Simulation summary

Compound  Space group  System  Theory  Remark  Result  lab value
CuAlSSe  Cc, #9  -  LDA  -  mean electron effective mass 0.17 m_e  -
rock-salt LaSe  Fm-3m  neutral La vacancy, 32-atom cell, Se-rich  r2SCAN  -  formation energy -2.55 eV  -
Hf3InN4  Pm-3m, #221  -  PBEsol  -  lattice constant a 4.547 Å  -
CrMnAs2  Pmc2_1, #26  (010)-oriented surface, 6.1 Å thin film  PBEsol  -  surface energy 2.28 J/m2  -
ordered Ga0.125Al0.875N  Pm, #6  point defect V(N)⁰ (site 1 of 8), relative to the pure elements, supercell of 32 atoms  PET-OMat-S (machine-learned potential)  -  formation energy 4.65 eV  -
Na2TaNbS6  R3, #146  -  PBEsol  -  calculated band gap 0.81 eV  -
InGa3Al2P6  P-4m2, #115  point defect P(Al)⁰, simulation box of 24 atoms  r2SCAN  -  calculated widest gap near the Fermi level 0.572 eV; calculated gap between filled and empty levels 0.000 eV  -
HfZr3Si4S4  I4mm  -  r2SCAN  doubtful: it includes the strain energy of another functional's geometry  energy of mixing from ZrSiS and HfSiS in the P4/nmm structure 0.430 meV/atom  -
InGa2AlO6  Cm, #8  -  SevenNet-0 (machine-learned potential)  -  bulk modulus 145 GPa  -
scheelite-type CaZnF4  -  (001)-oriented surface, 8.4 Å thin film  PET-MAD-S 1.6 (machine-learned potential)  -  surface energy 0.62 J/m2  -
ordered IrCl1.5Br1.5  Pm, #6  -  PBE0@PBE  -  calculated widest gap near the Fermi level 3.193 eV; calculated gap between filled and empty levels 3.193 eV  -
TaW3Mo  Fmm2, #42  (010)-oriented surface, 9.0 Å thin film  PBEsol  -  density of states within about 0.2 eV of the Fermi level 0.723 states/eV per atom  -
SrAg4CdO4  C2  neutral Ag vacancy (site 1 of 2), 30-atom cell  HSE06+D3(BJ)  -  calculated widest gap near the Fermi level 1.251 eV; calculated gap between filled and empty levels 0.429 eV; net spin moment of the cell 0.999 μB; largest spin moment on one atom 0.224 μB  -
ordered CdS0.6Se0.4  R3m, #160  -  PET-OMAD-S (machine-learned potential)  -  volume 26.0 Å³/atom  -
PbBiFeTiO6  Imm2  -  r2SCAN  -  lattice constant a 5.386 Å; lattice constant b 5.397 Å; lattice constant c 9.170 Å; density 7.673 g/cm³; mean distance to the nearest neighbour 1.980 Å; mean distance from Ti to its 5 nearest neighbours 1.925 Å  -
Sn3Ge3P5N3  P-6, #174  -  MACE-MPA-0 (machine-learned potential)  doubtful: it relaxed to a cell whose proportions differ from the given one's by over 8%  shear modulus (Hill average) 12.33 GPa; Young's modulus (Hill average) 33.39 GPa; elastic constant C11 55.85 GPa; elastic constant C12 38.20 GPa; elastic constant C13 24.48 GPa; elastic constant C33 58.02 GPa  -
InAlGaN3  Cc, #9  -  PBEsol  -  mean electronic relative permittivity 6.034; long-wavelength refractive index (mean over directions) 2.456  -
ordered GeS0.5Se0.5  P2_1/m, #11  -  GLLB-SC  -  mean electron effective mass 0.28 m_e  -
Cu2Al3  P-3m1, #164  point defect Hg(Al) (11-fold site), doped at 1 in 27, biaxially strained by +1.6% in the (0001) plane  LDA  -  density of states within about 0.4 eV of the Fermi level 0.289 states/eV per atom  -
HgTe  P3221  neutral F interstitial, under +2.25% of biaxial strain in the (0001) plane, 24-atom cell, Te-rich  PBEsol  -  formation energy -1.53 eV  -
CaZnCd2O4  P-42m, #111  -  vdW-DF2  -  formation energy -1.93 eV/atom  -
PbSO3  P21/m  (010) surface, 10.6 Å film  r²SCAN+rVV10  doubtful: it includes the strain energy of another functional's geometry  surface energy 0.56 J/m2  -
tetragonal WSi2  -  (110)-oriented surface, 6.9 Å thin film  PBE  -  work function 4.33 eV  WSi2 (I4/mmm): work function = 4.7 eV (300 K)
CsCl-type BeCo  -  (110)-oriented surface, 5.5 Å thin film  PBEsol  -  density of states within about 0.2 eV of the Fermi level 1.121 states/eV per atom; spin polarisation near the Fermi level -59.26 %; largest spin moment on one atom 0.891 μB  -
Zr3CN2  P-3m1, #164  point defect V(Zr)⁰ (next to 3 C and 3 N), simulation box of 24 atoms  PBEsol  -  density of states within about 0.4 eV of the Fermi level 0.184 states/eV per atom  -
MnNiSe2  R3m, #160  -  rev-vdW-DF2  -  volume 19.6 Å³/atom  -
NbW  Cmmm  (010) surface, 9.0 Å film  r2SCAN  -  calculated band gap 0.00 eV  -
4H-Ag  P6_3/mmc, #194  (0001)-oriented surface, 16.7 Å thin film  PBE  -  mean distance to the nearest neighbour 2.922 Å; distance between the film's outermost nuclei 14.46 Å; shortest distance between two atoms 2.922 Å  -
SnPS3  R-3, #148  freestanding sheet, 1-layer slab  HSE06@PBE  -  electron affinity 3.83 eV  -
ordered MgS0.375Se0.625  R3m, #160  point defect As(S) (site 3 of 3), x_As = 11.1%  LDA  -  calculated widest gap near the Fermi level 1.800 eV; calculated gap between filled and empty levels 0.231 eV  -
K3NaTeSO8  P3m1, #156  -  MACE-MPA-0 (machine-learned potential)  -  volume 17.3 Å³/atom  -
VCrBr5Cl  -  freestanding sheet  MS2  -  largest spin moment on one atom 2.724 μB  -